DFT results

We ran HSE06 on r²SCAN geometries on an H atom (neighbours Zn at 1.68 Å (which has 3 O), In at 1.98 Å (6 O); nearest O at 2.41 and 2.74 Å) at an O vacancy holding one H (charge 0; as H on metal; the missing O was bonded to 2 In, 1 Ga and 1 Zn; nearest metals In at 1.9 Å, In at 2.1 Å, Zn at 2.2 Å, Ga at 3.3 Å and Ga at 3.4 Å) in InGaZnO$_{4}$ in the amorphous state (remark: not checked against measurements; a learned potential made the glass; it may ionize in a larger cell; this form is never the stable one in HSE06) and found that its ¹H Fermi contact hyperfine coupling is 10.7 MHz, its smallest-magnitude principal value of the ¹H hyperfine tensor is 10.1 MHz, its ¹H hyperfine interaction along the principal axis of second-strongest coupling is 10.2 MHz and its principal ¹H hyperfine coupling constant of greatest magnitude is 11.9 MHz.